Computed values

Crystal  System  Functional  Remark  C_Q(¹⁷O) [MHz]  EFG asymmetry parameter η
amorphous InGaZnO4 (cooled at 3 K/ps)  O atom (bonded to 1 In, 1 Ga and 2 Zn; 2.91 Å from the defect) at an O vacancy (charge 0; the missing O was bonded to 3 In and 1 Zn; nearest metals In at 1.4 Å, In at 2.0 Å, In at 2.7 Å, Zn at 2.7 Å and Ga at 3.1 Å)  r2SCAN  such values missed their lab check; a learned potential made the glass; it may ionize in a larger cell; the sign means little, as η is near 1  -2.34  0.99